Simulation summary

Si substituting for Al at the metastable form of the coincidence interface of IrAl(110) with O-terminated α-quartz SiO2(0001), lowest-energy site, one solute atom per 1.27 nm², 10:6 surface unit cell match, twist angle 0°, SiO2 strain 1.4% and -0.6% | DFT-r2SCAN (remark: an idealized interface, with no sites tried inside the SiO2; the partner has distorted; the clean interface may be only metastable; the host has moments that may be an artifact) | nearest Ir neighbor distance of the Si solute: 2.43 angstrom | nearest Al neighbor distance of the Si solute: 2.95 angstrom | Bader charge on the Si solute atom: 1.14 e | site volume of the Si solute from Voronoi tessellation: 16.2 Å³